Computed values

NbO8V3 in Pmm2, #25 was studied in DFT-r2SCAN, where its electronic DOS in a window of about ±0.4 eV centered on the Fermi energy equals 0.233 states/eV per atom, its spin polarization near EF equals 97.94 % and its largest atomic spin magnetic moment equals 1.473 μB.

A 2D sheet of MoNbS4 in C2/m, #12 (2 layers) was studied in vdW-DF-C09, where its work function φ equals 6.06 eV.

Within DFT-r2SCAN, GeO2(0 0 1) surface in I4_1/amd, #141 (13.7 Å film) (remark: doubtful: it includes the strain energy of another functional's geometry) is found to have a γ_surf of 2.00 J/m^2.

Within DFT-PBEsol, Mg2Zn2SiGeO8 in Imm2 is found to have a direction-averaged hole mass mh (harmonic mean) of 1.166 m_e and an energy of mixing ΔE_mix (reference states: MgZnSiO4 and MgZnGeO4, both in space group Imma) of 5.506 meV per atom.

Al2GdO6Y in R32, #155 was studied in r2SCAN+rVV10, where its calculated VBM–CBM gap equals 4.49 eV.

Within DFT-PBE, a slab cut parallel to the (001) plane of In (about 14 Å thick) is found to have a work function φ of 3.86 eV.

bct Sn(1 0 0) surface in I4/mmm, #139 (9.9 Å film) was studied in PET-OMAD-S (machine-learned potential), where its γ_surf equals 0.51 J/m^2. In the lab, Sn (I41/amd) shows a mean surface energy of 0.68 J/m² (at the melting point).

Within PET-OMAD-S (machine-learned potential), a neutral N vacancy (site 7 of 8) in In4GaSc3N8 in P3m1 (48-atom cell, from the pure elements) is found to have an E_f of 3.76 eV.

Within DFT (LDA), Cu2Mn in P-3m1, #164 is found to have a cell parameter a of 2.430 Å, a c-axis length of 6.214 Å, a density of 9.509 g/cc, a mean NN distance of 2.430 Å and a shortest interatomic contact of 2.430 Å.

Within DFT-r2SCAN, Ni at the Fe position (Ni_Fe) (15-fold site) in hexagonal Fe2P (16.7% Ni) is found to have an electronic DOS in a window of about ±0.4 eV centered on the Fermi energy of 0.478 states/eV per atom, a spin polarization near EF of -54.09 %, a total spin moment per cell of 7.325 μB and a largest atomic spin magnetic moment of 2.400 μB.

Li3N(10-10) surface in P6/mmm, #191 (15.6 Å film) was studied in HSE06@PBE, where its ionization potential equals 3.61 eV.

Within DFT-PBEsol, Fe4TbY in F-43m, #216 is found to have a largest atomic spin magnetic moment of 5.696 μB.

Within DFT-PBE, Cu2LaSi2(1 0 0) surface in I4/mmm, #139 (8.3 Å film) is found to have a work function φ of 3.85 eV.

A neutral O vacancy (next to 1 Ge and 1 Si) in GeSi3O8 in P-4 (24-atom cell, from the pure elements) was studied in MACE-MPA-0 (machine-learned potential), where its E_f equals 4.30 eV.

Within DFT-PBE, In3AlN4 in R3m is found to have a calculated energy gap between occupied and unoccupied states of 0.032 eV.

A neutral Al vacancy in InAlO3 in P63/mmc (30-atom cell) was studied in DFT-HSE06, where its calculated widest gap in the density of states around EF equals 2.820 eV, its calculated energy gap between occupied and unoccupied states equals 0.830 eV, its total spin moment per cell equals 3 μB and its largest atomic spin magnetic moment equals 0.633 μB.

ordered In0.5Ga0.5Bi(11-20) surface in R-3m, #166 (8.5 Å film) was studied in WC, where its work function φ equals 4.16 eV.

ordered Hg0.5Zn0.5Se in P3m1, #156 was studied in PET-OMat-S (machine-learned potential), where its cell volume per atom equals 27.1 Å³ per atom.

BaGe2Sn in Cmcm, #63 was studied in LDA (VWN), where its electronic DOS in a window of about ±0.4 eV centered on the Fermi energy equals 0.356 states/eV per atom.

Within SevenNet-l3i5 (machine-learned potential), a neutral In vacancy defect (v_In) in InLiO in P4/mmm, #123 (24-atom cell, from the pure elements) is found to have an E_f of 1.35 eV.

cubic AlP(1 1 0) surface (5.8 Å film) was studied in PET-OMat-S (machine-learned potential), where its γ_surf equals 0.93 J/m^2.

Within DFT-PBEsol, C6Ge2Si7Sn in Pm, #6 is found to have an electronic DOS in a window of about ±0.4 eV centered on the Fermi energy of 0.115 states/eV per atom.

Within PBEsol+D3, ordered Al0.75Ga0.25P in P-43m, #215 is found to have a cell volume per atom of 20.3 Å³ per atom.

S5SeSn3 in P3m1, #156 was studied in LAK, where its calculated widest gap in the density of states around EF equals 1.352 eV and its calculated energy gap between occupied and unoccupied states equals 1.352 eV.

Within rev-vdW-DF2, GeMoSi in I4mm, #107 (remark: doubtful: it includes the strain energy of another functional's geometry) is found to have a formation enthalpy of -0.22 eV atom⁻¹.

Cl6CsRbScTl in F-43m, #216 was studied in DFT-PBEsol, where its formation enthalpy equals -1.92 eV atom⁻¹.

BiGe2Sb3Te8 in Pm, #6 was studied in HSE06@PBE (remark: doubtful: the step to a band edge, which was taken from another method's bands, may not hold here), where its calculated minimum direct band gap equals 0.492 eV.

Within DFT-PBEsol, Sc6GaTe2 in P-62m is found to have an electronic DOS in a window of about ±0.4 eV centered on the Fermi energy of 1.084 states/eV per atom.

Within r2SCAN+rVV10, vanadium at the Pt position (site 1 of 3) in a sheet of ordered PtS0.25Se1.75 (1 in 8) is found to have a total spin moment per cell of 1 μB and a largest atomic spin magnetic moment of 1.117 μB.

ω-Zr(0001) surface in P6/mmm, #191 (8.3 Å film) was studied in DFT-PBEsol, where its mean NN distance equals 2.941 Å, its distance between the top and bottom atomic planes of the slab equals 5.838 Å and its shortest interatomic contact equals 2.868 Å.

Within DFT-PBE, NbO3S5TaW2 in Cm, #8 is found to have an electronic DOS in a window of about ±0.4 eV centered on the Fermi energy of 0.384 states/eV per atom and an energy of mixing ΔE_mix (reference states: TaNbW2O8 and TaNbW2S8, both in space group Cmm2) of 127.4 meV per atom.

MnS2(0 0 1) surface in Pa-3, #205 (5.4 Å film) was studied in DFT-PBEsol (remark: doubtful), where its electronic DOS in a window of about ±0.2 eV centered on the Fermi energy equals 0.248 states/eV per atom and its spin polarization near EF equals -78.06 %.